DFT results

According to BLYP, D03 Fe3Ga has a formation energy of -0.01 eV/atom.